Calculated properties

crystal & symmetry & theory & cell volume per atom [Å^3/atom] \\
\hline
trigonal Ta$_2$Si$_4$C$_3$Ge$_3$ & No. 156 & rev-vdW-DF2 & 16 \\